Simulation summary

When C8H8BiCl3N4 in P-1 is calculated with r²SCAN+rVV10, the bulk modulus B_0 is 15 GPa.

We ran r2SCAN on BaAg6O4 in Pnna, orthorhombic and found that its silver 4d occupation number per atom is 9.7, its band center ε_4d − E_VBM of occupied Ag states is -3.31 eV, its barium 5p occupation number per atom is 5.9, its band center ε_5p − E_VBM of occupied Ba states is -11.33 eV, its oxygen 2p occupation number per atom is 5.1 and its band center ε_2p − E_VBM of occupied O states is -3.08 eV.

We ran r²SCAN+rVV10 on RbAgPuCl5 in C2/c, monoclinic and found that its ΔE_f is -1.95 eV per atom.

We ran r²SCAN shifted to the HSE06 gap on Rb2GdDyO4 in P-3m1, trigonal (remark: 4f levels left out) and found that its photon energy hν at the 1 per micron onset of direct absorption is 5.36 eV, its calculated energy difference ΔE (absorption onset minus band gap) is 0.17 eV, its photon energy hν at the 10 per micron onset of direct absorption is 5.67 eV, its linear absorption coefficient (direct transitions, 589 nm) is 0.00 per μm and its ideal PCE at 0.5 μm absorber thickness (direct transitions only) is 0.0 %.